{"formula": "La2Rh4NiPdB2", "sg": "I4/mmm, no. 139", "xc": "MACE-MPA-0 (machine-learned potential)", "vt (polycrystal) [km/s]": 2.153, "Debye temperature from elastic wave velocities [K]": 289.1}
{"formula": "Ba6SrMg2Ca3", "sg": "Imm2", "xc": "PET-OMAD-S (machine-learned potential)", "vt (polycrystal) [km/s]": 1.381, "Debye temperature from elastic wave velocities [K]": 129.3}
{"formula": "Cs2Rb2K3NaS4", "sg": "Fmm2", "xc": "MACE-MPA-0+D3(BJ) (machine-learned potential)", "vt (polycrystal) [km/s]": 1.687, "Debye temperature from elastic wave velocities [K]": 175.8}
{"formula": "CaMg2ZnBi2N6", "sg": "P1, no. 1", "xc": "PET-OMAD-S (machine-learned potential)", "vt (polycrystal) [km/s]": 2.646, "Debye temperature from elastic wave velocities [K]": 357.3}
{"formula": "Ca3Hf2ZrBi6", "sg": "C2/m, no. 12", "xc": "PET-OMAD-S (machine-learned potential)", "vt (polycrystal) [km/s]": 1.739, "Debye temperature from elastic wave velocities [K]": 188.3}
{"formula": "Na2Fe2OTe2", "sg": "I4/mmm, no. 139", "xc": "PBEsol", "vt (polycrystal) [km/s]": 1.883, "Debye temperature from elastic wave velocities [K]": 233.8}
{"formula": "GaAl2B2N5", "sg": "R3m, no. 160", "xc": "PBEsol", "vt (polycrystal) [km/s]": 5.363, "Debye temperature from elastic wave velocities [K]": 862.8}
{"formula": "HfTi5Mo2Ga4", "sg": "C2/m, no. 12", "xc": "SevenNet-0 (machine-learned potential)", "vt (polycrystal) [km/s]": 1.436, "Debye temperature from elastic wave velocities [K]": 191.6}
{"formula": "CuHg2GaSeS3", "sg": "P1", "xc": "PET-OMAD-S (machine-learned potential)", "vt (polycrystal) [km/s]": 1.795, "Debye temperature from elastic wave velocities [K]": 213.7}
{"formula": "PdPt3S4", "sg": "Fmmm", "xc": "PBEsol", "vt (polycrystal) [km/s]": 1.806, "Debye temperature from elastic wave velocities [K]": 230.9}
{"formula": "K2Li2TiSe4", "sg": "C222, no. 21", "xc": "PBEsol", "vt (polycrystal) [km/s]": 1.623, "Debye temperature from elastic wave velocities [K]": 181.6}
{"formula": "AgPtCuAl", "sg": "Pmmm", "xc": "PBEsol", "vt (polycrystal) [km/s]": 2.084, "Debye temperature from elastic wave velocities [K]": 288.8}
{"formula": "Ni7Al", "sg": "I4/mmm, no. 139", "xc": "PBEsol", "vt (polycrystal) [km/s]": 3.430, "Debye temperature from elastic wave velocities [K]": 518.9}
{"formula": "Sc2CoRu2Ir", "sg": "C2/m, no. 12", "xc": "MACE-MPA-0 (machine-learned potential)", "vt (polycrystal) [km/s]": 2.518, "Debye temperature from elastic wave velocities [K]": 335.4}
{"formula": "BaAl2S4", "sg": "Cccm, no. 66", "xc": "PBEsol", "vt (polycrystal) [km/s]": 2.559, "Debye temperature from elastic wave velocities [K]": 290.6}
{"formula": "Ti6CdCu2", "sg": "Fmmm, no. 69", "xc": "PBEsol", "vt (polycrystal) [km/s]": 2.654, "Debye temperature from elastic wave velocities [K]": 353.9}
{"formula": "Mg3HfTi2Ir3Al3", "sg": "Imm2, no. 44", "xc": "PBEsol", "vt (polycrystal) [km/s]": 2.844, "Debye temperature from elastic wave velocities [K]": 380.9}
{"formula": "Mg2In2BrCl5", "sg": "I4/mmm, no. 139", "xc": "PBEsol", "vt (polycrystal) [km/s]": 2.322, "Debye temperature from elastic wave velocities [K]": 264.5}
{"formula": "InAlS2", "sg": "Pnma", "xc": "PBEsol", "vt (polycrystal) [km/s]": 1.925, "Debye temperature from elastic wave velocities [K]": 223.7}
{"formula": "Pt3Sn2Pb", "sg": "R32, no. 155", "xc": "MACE-MPA-0 (machine-learned potential)", "vt (polycrystal) [km/s]": 1.602, "Debye temperature from elastic wave velocities [K]": 192.9}
{"formula": "CdZn5STe3Se2", "sg": "Cm, no. 8", "xc": "PET-OMAD-S (machine-learned potential)", "vt (polycrystal) [km/s]": 2.054, "Debye temperature from elastic wave velocities [K]": 232.7}
{"formula": "BaBi2S4", "sg": "Cmcm", "xc": "PBEsol", "vt (polycrystal) [km/s]": 1.972, "Debye temperature from elastic wave velocities [K]": 220.0}
{"formula": "Fr2Na3I2Cl3", "sg": "Cm, no. 8", "xc": "r2SCAN", "vt (polycrystal) [km/s]": 1.239, "Debye temperature from elastic wave velocities [K]": 123.9}
{"formula": "Ta3NbCo4Ge4", "sg": "P-43m, no. 215", "xc": "PBEsol", "vt (polycrystal) [km/s]": 3.193, "Debye temperature from elastic wave velocities [K]": 429.5}